Calculated properties

crystal & symmetry & case & functional & reflectance at 589 nm [%] & refractive index at 589 nm & extinction coefficient at 589 nm & refractive index at 193 nm & extinction coefficient at 193 nm \\
\hline
AuCu$_2$GaS$_4$ & I$\bar{4}$2m & - & MS-PBEl & 3.262 & 1.335 & 0.260 & 2.147 & 1.425 \\
MnFe4Pd2Ni & P4/mmm & +2.4% uniaxial strain along [100], other dimensions held & r2SCAN meta-GGA & 60.13 & 2.890 & 3.723 & 1.103 & 1.729 \\
Ru2AgCu5 & P3m1 & +3% uniaxial strain along [0001] & r2SCAN meta-GGA & 68.11 & 2.496 & 4.369 & 0.956 & 1.843 \\
MoCuAl$_2$ & P4/mmm & - & r2SCAN meta-GGA & 46.07 & 3.176 & 2.473 & 2.201 & 2.616 \\